Calculated properties

Formula & Symmetry & Theory & Atomic volume [A^3/atom] \\
\hline
Zr14O3N13 & Pm & DFT-r2SCAN & 12.5 \\